amorphous ternary oxide containing indium and zinc in a mole ratio of 1 to 2, O vacancy holding one H (charge 0; as H on metal; the missing O was bonded to 1 In and 2 Zn; nearest metals Zn at 1.8 Å, Zn at 2.0 Å, In at 2.1 Å, In at 3.2 Å and Zn at 3.3 Å) / r²SCAN (remark: not checked against measurements; a learned potential made the glass; it may ionize in a larger cell; this form is never the stable one in HSE06) / standard deviation of the full EPR spectrum due to In, Ga and H hyperfine splittings 276.1 mT / standard deviation of the full EPR spectrum due to In, Ga and H hyperfine splittings excluding the largest-contributing nucleus 142.3 mT / normalized participation ratio of the spin density (~160-atom cell) 0.086
amorphous In-Ga oxide (In:Ga = 1:1), O vacancy (charge +1; the missing O was bonded to 1 In and 2 Ga; nearest metals Ga at 1.7 Å, Ga at 2.0 Å, In at 2.3 Å, In at 3.5 Å and In at 3.5 Å) / LAK on r2SCAN geometries (remark: not checked against measurements; a learned potential made the glass; this form is never the stable one in HSE06) / standard deviation of the full EPR spectrum due to In, Ga and H hyperfine splittings 68.1 mT / standard deviation of the full EPR spectrum due to In, Ga and H hyperfine splittings excluding the largest-contributing nucleus 34.1 mT / normalized participation ratio of the spin density (~180-atom cell) 0.044
amorphous In-Ga-Zn-O (In:Ga:Zn = 2:1:2), O vacancy (charge +1; the missing O was bonded to 2 In, 1 Ga and 1 Zn; nearest metals Ga at 1.8 Å, Zn at 1.9 Å, In at 2.7 Å, In at 2.8 Å and Zn at 3.3 Å) / LAK on r2SCAN geometries (remark: not checked against measurements; a learned potential made the glass; this form is never the stable one in HSE06) / standard deviation of the full EPR spectrum due to In, Ga and H hyperfine splittings 37.6 mT / standard deviation of the full EPR spectrum due to In, Ga and H hyperfine splittings excluding the largest-contributing nucleus 9.6 mT / normalized participation ratio of the spin density (~160-atom cell) 0.061
amorphous ternary oxide containing gallium and zinc in a mole ratio of 5 to 1, interstitial H (charge 0; as H on metal; nearest metals Zn at 1.8 Å, Zn at 2.3 Å, Ga at 2.5 Å, Ga at 2.9 Å and Ga at 3.1 Å) / HSE06 on r2SCAN geometries (remark: not checked against measurements; a learned potential made the glass; this form is never the stable one in HSE06) / standard deviation of the full EPR spectrum due to In, Ga and H hyperfine splittings 21.5 mT / standard deviation of the full EPR spectrum due to In, Ga and H hyperfine splittings excluding the largest-contributing nucleus 2.1 mT / normalized participation ratio of the spin density (~170-atom cell) 0.022
amorphous ternary oxide containing gallium and zinc in a mole ratio of 1 to 1, O vacancy holding one H (charge 0; as H on metal; the missing O was bonded to 1 Ga and 2 Zn; nearest metals Ga at 1.6 Å, Zn at 1.7 Å, Zn at 2.3 Å, Ga at 3.2 Å and Ga at 3.4 Å) / r²SCAN (remark: not checked against measurements; a learned potential made the glass; this form is never the stable one in HSE06) / standard deviation of the full EPR spectrum due to In, Ga and H hyperfine splittings 26.0 mT / standard deviation of the full EPR spectrum due to In, Ga and H hyperfine splittings excluding the largest-contributing nucleus 3.1 mT / normalized participation ratio of the spin density (~160-atom cell) 0.043
amorphous ternary oxide containing indium and zinc in a mole ratio of 1 to 3, interstitial H (charge 0; as H on metal; nearest metals Zn at 1.7 Å, Zn at 1.8 Å, Zn at 2.8 Å, Zn at 2.9 Å and In at 2.9 Å) / r²SCAN (remark: not checked against measurements; a learned potential made the glass; the structure isn't a minimum in HSE06; this form is never the stable one in HSE06) / standard deviation of the full EPR spectrum due to In, Ga and H hyperfine splittings 14.5 mT / standard deviation of the full EPR spectrum due to In, Ga and H hyperfine splittings excluding the largest-contributing nucleus 5.1 mT / normalized participation ratio of the spin density (~150-atom cell) 0.053
amorphous ternary oxide containing gallium and zinc in a mole ratio of 1 to 5, interstitial H (charge 0; as H on metal; nearest metals Zn at 1.7 Å, Zn at 1.7 Å, Ga at 2.9 Å, Zn at 3.0 Å and Zn at 3.1 Å) / HSE06 on r2SCAN geometries (remark: not checked against measurements; a learned potential made the glass; the structure isn't a minimum in HSE06; this form is never the stable one in HSE06) / standard deviation of the full EPR spectrum due to In, Ga and H hyperfine splittings 9.2 mT / standard deviation of the full EPR spectrum due to In, Ga and H hyperfine splittings excluding the largest-contributing nucleus 0.8 mT / normalized participation ratio of the spin density (~150-atom cell) 0.058
amorphous In-Ga-Zn-O (In:Ga:Zn = 1:2:1), O vacancy (charge +1; the missing O was bonded to 1 In, 1 Ga and 1 Zn; nearest metals In at 1.9 Å, Zn at 2.0 Å, Ga at 2.6 Å, Ga at 3.7 Å and Ga at 3.9 Å) / HSE06 on r2SCAN geometries (remark: not checked against measurements; a learned potential made the glass; this form is never the stable one in HSE06) / standard deviation of the full EPR spectrum due to In, Ga and H hyperfine splittings 608.6 mT / standard deviation of the full EPR spectrum due to In, Ga and H hyperfine splittings excluding the largest-contributing nucleus 2.1 mT / normalized participation ratio of the spin density (~170-atom cell) 0.021
amorphous In-Ga-Zn oxide (In:Ga:Zn = 2:1:3), O vacancy holding one H (charge 0; as H on metal; the missing O was bonded to 2 In and 1 Zn; nearest metals Zn at 1.8 Å, In at 2.1 Å, In at 2.3 Å, In at 3.4 Å and Zn at 3.4 Å) / LAK on r2SCAN geometries (remark: not checked against measurements; a learned potential made the glass; it may ionize in a larger cell; this form is never the stable one in HSE06) / standard deviation of the full EPR spectrum due to In, Ga and H hyperfine splittings 239.5 mT / standard deviation of the full EPR spectrum due to In, Ga and H hyperfine splittings excluding the largest-contributing nucleus 169.1 mT / normalized participation ratio of the spin density (~160-atom cell) 0.065
Ga2O3 with an amorphous structure, O vacancy holding one H (charge 0; as H on metal; the missing O was bonded to 3 Ga; nearest metals Ga at 1.7 Å, Ga at 1.8 Å, Ga at 2.1 Å, Ga at 3.4 Å and Ga at 3.4 Å) / r²SCAN (remark: not checked against measurements; a learned potential made the glass; this form is never the stable one in HSE06) / standard deviation of the full EPR spectrum due to In, Ga and H hyperfine splittings 103.7 mT / standard deviation of the full EPR spectrum due to In, Ga and H hyperfine splittings excluding the largest-contributing nucleus 28.2 mT / normalized participation ratio of the spin density (~180-atom cell) 0.037
amorphous In-Ga oxide (In:Ga = 1:2), O vacancy (charge +1) / HSE06 on r2SCAN geometries (remark: not checked against measurements; a learned potential made the glass; such forms are almost never the stable ones; some sites may ionize in a larger cell) / square root of the second central moment of the full In, Ga and H EPR hyperfine pattern (mean over 25 sites) 182.3 mT / σ of the entire EPR pattern (In, Ga and H hfs), min of 25 sites 55.4 mT / greatest overall electron spin resonance rms line width due to In, Ga and H hyperfine structure among 25 sites 670.2 mT / 1σ scatter over 25 sites in the square root of the second central moment of the full ESR spectrum from In, Ga and H hyperfine splittings 154.1 mT
InGaZnO4 (amorphous, quench rate = 270 K/ps), O vacancy (charge +1; the missing O was bonded to 2 In and 1 Ga; nearest metals Ga at 1.3 Å, In at 2.3 Å, In at 3.0 Å, Zn at 3.1 Å and Zn at 3.6 Å) / HSE06 on r2SCAN geometries (remark: not checked against measurements; a learned potential made the glass; it may ionize in a larger cell; this form is never the stable one in HSE06) / standard deviation of the full EPR spectrum due to In, Ga and H hyperfine splittings 131.2 mT / standard deviation of the full EPR spectrum due to In, Ga and H hyperfine splittings excluding the largest-contributing nucleus 50.8 mT / normalized participation ratio of the spin density (~170-atom cell) 0.028
amorphous ternary oxide containing indium and gallium in a mole ratio of 2 to 1, O vacancy (charge +1; the missing O was bonded to 4 In; nearest metals In at 1.9 Å, In at 2.1 Å, In at 2.3 Å, In at 2.5 Å and Ga at 3.4 Å) / HSE06 on r2SCAN geometries (remark: not checked against measurements; a learned potential made the glass; it may ionize in a larger cell; this form is never the stable one in HSE06) / standard deviation of the full EPR spectrum due to In, Ga and H hyperfine splittings 194.6 mT / standard deviation of the full EPR spectrum due to In, Ga and H hyperfine splittings excluding the largest-contributing nucleus 113.3 mT / normalized participation ratio of the spin density (~180-atom cell) 0.083
amorphous In-Ga-Zn-O (In:Ga:Zn = 3:1:2), O vacancy holding one H (charge 0; as H on metal; the missing O was bonded to 3 In and 1 Ga; nearest metals In at 2.0 Å, Ga at 2.1 Å, In at 2.2 Å, In at 2.3 Å and Zn at 3.2 Å) / HSE06 on r2SCAN geometries (remark: not checked against measurements; a learned potential made the glass; it may ionize in a larger cell; this form is never the stable one in HSE06) / standard deviation of the full EPR spectrum due to In, Ga and H hyperfine splittings 329.5 mT / standard deviation of the full EPR spectrum due to In, Ga and H hyperfine splittings excluding the largest-contributing nucleus 211.0 mT / normalized participation ratio of the spin density (~170-atom cell) 0.052
amorphous In-Ga-Zn-O (In:Ga:Zn = 2:3:1), O vacancy (charge +1; the missing O was bonded to 2 In and 2 Ga; nearest metals In at 2.0 Å, In at 2.4 Å, Ga at 2.4 Å, Ga at 2.7 Å and Zn at 3.1 Å) / LAK on r2SCAN geometries (remark: not checked against measurements; a learned potential made the glass; it may ionize in a larger cell; this form is never the stable one in HSE06) / standard deviation of the full EPR spectrum due to In, Ga and H hyperfine splittings 321.3 mT / standard deviation of the full EPR spectrum due to In, Ga and H hyperfine splittings excluding the largest-contributing nucleus 42.0 mT / normalized participation ratio of the spin density (~170-atom cell) 0.054
amorphous In-Ga-Zn-O (In:Ga:Zn = 1:3:6), O vacancy (charge +1; the missing O was bonded to 1 Ga and 3 Zn; nearest metals Zn at 1.8 Å, Ga at 1.8 Å, Zn at 2.4 Å, Zn at 2.7 Å and Zn at 3.3 Å) / HSE06 on r2SCAN geometries (remark: not checked against measurements; a learned potential made the glass; this form is never the stable one in HSE06) / standard deviation of the full EPR spectrum due to In, Ga and H hyperfine splittings 57.5 mT / standard deviation of the full EPR spectrum due to In, Ga and H hyperfine splittings excluding the largest-contributing nucleus 3.0 mT / normalized participation ratio of the spin density (~150-atom cell) 0.044
amorphous In-Ga-Zn-O (In:Ga:Zn = 10:1:1), O vacancy (charge +1; the missing O was bonded to 3 In; nearest metals In at 1.7 Å, In at 2.2 Å, In at 2.3 Å, In at 3.2 Å and In at 3.6 Å) / r²SCAN (remark: not checked against measurements; a learned potential made the glass; this form is never the stable one in HSE06) / standard deviation of the full EPR spectrum due to In, Ga and H hyperfine splittings 350.9 mT / standard deviation of the full EPR spectrum due to In, Ga and H hyperfine splittings excluding the largest-contributing nucleus 24.1 mT / normalized participation ratio of the spin density (~180-atom cell) 0.042
amorphous ternary oxide containing gallium and zinc in a mole ratio of 1 to 2, O vacancy (charge +1; the missing O was bonded to 1 Ga and 3 Zn; nearest metals Ga at 1.6 Å, Zn at 2.3 Å, Zn at 2.4 Å, Zn at 2.5 Å and Ga at 3.5 Å) / LAK on r2SCAN geometries (remark: not checked against measurements; a learned potential made the glass; this form is never the stable one in HSE06) / standard deviation of the full EPR spectrum due to In, Ga and H hyperfine splittings 75.7 mT / standard deviation of the full EPR spectrum due to In, Ga and H hyperfine splittings excluding the largest-contributing nucleus 1.2 mT / normalized participation ratio of the spin density (~160-atom cell) 0.043
amorphous In-Ga oxide (In:Ga = 1:5), O vacancy holding one H (charge 0; as H on metal; the missing O was bonded to 1 In and 3 Ga; nearest metals Ga at 1.9 Å, Ga at 2.1 Å, In at 2.3 Å, Ga at 2.3 Å and In at 3.5 Å) / HSE06 on r2SCAN geometries (remark: not checked against measurements; a learned potential made the glass; it may ionize in a larger cell; this form is never the stable one in HSE06) / standard deviation of the full EPR spectrum due to In, Ga and H hyperfine splittings 133.3 mT / standard deviation of the full EPR spectrum due to In, Ga and H hyperfine splittings excluding the largest-contributing nucleus 11.1 mT / normalized participation ratio of the spin density (~180-atom cell) 0.024
amorphous In-Ga-Zn-O (In:Ga:Zn = 1:1:4), O vacancy (charge +1; the missing O was bonded to 1 In, 1 Ga and 2 Zn; nearest metals Ga at 1.8 Å, Zn at 2.2 Å, In at 2.5 Å, Zn at 2.6 Å and Zn at 3.2 Å) / r²SCAN (remark: not checked against measurements; a learned potential made the glass; this form is never the stable one in HSE06) / standard deviation of the full EPR spectrum due to In, Ga and H hyperfine splittings 66.5 mT / standard deviation of the full EPR spectrum due to In, Ga and H hyperfine splittings excluding the largest-contributing nucleus 8.3 mT / normalized participation ratio of the spin density (~160-atom cell) 0.054
amorphous In-Ga-Zn-O (In:Ga:Zn = 1:3:2), O vacancy (charge +1; the missing O was bonded to 2 In and 2 Zn; nearest metals In at 1.9 Å, In at 2.3 Å, Zn at 2.3 Å, Zn at 2.4 Å and Zn at 3.4 Å) / r²SCAN (remark: not checked against measurements; a learned potential made the glass; this form is never the stable one in HSE06) / standard deviation of the full EPR spectrum due to In, Ga and H hyperfine splittings 381.6 mT / standard deviation of the full EPR spectrum due to In, Ga and H hyperfine splittings excluding the largest-contributing nucleus 53.5 mT / normalized participation ratio of the spin density (~170-atom cell) 0.051
amorphous ternary oxide containing indium and zinc in a mole ratio of 1 to 5, O vacancy (charge +1; the missing O was bonded to 4 Zn; nearest metals Zn at 1.8 Å, Zn at 1.9 Å, Zn at 2.0 Å, Zn at 2.5 Å and Zn at 3.2 Å) / HSE06 on r2SCAN geometries (remark: not checked against measurements; a learned potential made the glass; this form is never the stable one in HSE06) / standard deviation of the full EPR spectrum due to In, Ga and H hyperfine splittings 2.6 mT / standard deviation of the full EPR spectrum due to In, Ga and H hyperfine splittings excluding the largest-contributing nucleus 1.7 mT / normalized participation ratio of the spin density (~150-atom cell) 0.073
amorphous In-Ga-Zn-O (In:Ga:Zn = 1:1:2), interstitial H (charge 0; as H on metal; nearest metals Zn at 1.6 Å, Zn at 2.1 Å, Zn at 2.8 Å, Zn at 3.2 Å and In at 3.3 Å) / r²SCAN (remark: not checked against measurements; a learned potential made the glass; the structure isn't a minimum in HSE06; this form is never the stable one in HSE06) / standard deviation of the full EPR spectrum due to In, Ga and H hyperfine splittings 13.8 mT / standard deviation of the full EPR spectrum due to In, Ga and H hyperfine splittings excluding the largest-contributing nucleus 5.0 mT / normalized participation ratio of the spin density (~160-atom cell) 0.047
amorphous In-Ga-Zn-O (In:Ga:Zn = 5:1:6), O vacancy (charge +1; the missing O was bonded to 1 In, 1 Ga and 2 Zn; nearest metals Ga at 1.6 Å, In at 2.1 Å, Zn at 2.2 Å, Zn at 2.9 Å and Zn at 2.9 Å) / r²SCAN (remark: not checked against measurements; a learned potential made the glass; it may ionize in a larger cell; this form is never the stable one in HSE06) / standard deviation of the full EPR spectrum due to In, Ga and H hyperfine splittings 139.5 mT / standard deviation of the full EPR spectrum due to In, Ga and H hyperfine splittings excluding the largest-contributing nucleus 30.9 mT / normalized participation ratio of the spin density (~160-atom cell) 0.068
amorphous In-Ga-Zn-O (In:Ga:Zn = 3:1:1), O vacancy (charge +1) / HSE06 on r2SCAN geometries (remark: not checked against measurements; a learned potential made the glass; such forms are almost never the stable ones; most sites may ionize in a larger cell; some sites aren't minima in HSE06) / square root of the second central moment of the full In, Ga and H EPR hyperfine pattern (mean over 19 sites) 259.5 mT / σ of the entire EPR pattern (In, Ga and H hfs), min of 19 sites 83.7 mT / greatest overall electron spin resonance rms line width due to In, Ga and H hyperfine structure among 19 sites 682.1 mT / 1σ scatter over 19 sites in the square root of the second central moment of the full ESR spectrum from In, Ga and H hyperfine splittings 138.7 mT
amorphous In-Ga-Zn oxide (In:Ga:Zn = 1:4:1), O vacancy (charge +1; the missing O was bonded to 1 Ga and 2 Zn; nearest metals Ga at 1.8 Å, Zn at 2.0 Å, Zn at 2.3 Å, Ga at 3.2 Å and Ga at 3.5 Å) / r²SCAN (remark: not checked against measurements; a learned potential made the glass; this form is never the stable one in HSE06) / standard deviation of the full EPR spectrum due to In, Ga and H hyperfine splittings 80.5 mT / standard deviation of the full EPR spectrum due to In, Ga and H hyperfine splittings excluding the largest-contributing nucleus 21.2 mT / normalized participation ratio of the spin density (~170-atom cell) 0.037
amorphous In-Ga oxide (In:Ga = 3:1), O vacancy (charge +1; the missing O was bonded to 4 In; nearest metals In at 2.0 Å, In at 2.3 Å, In at 2.6 Å, In at 3.4 Å and In at 3.9 Å) / r²SCAN (remark: not checked against measurements; a learned potential made the glass; it may ionize in a larger cell; this form is never the stable one in HSE06) / standard deviation of the full EPR spectrum due to In, Ga and H hyperfine splittings 220.1 mT / standard deviation of the full EPR spectrum due to In, Ga and H hyperfine splittings excluding the largest-contributing nucleus 68.4 mT / normalized participation ratio of the spin density (~180-atom cell) 0.062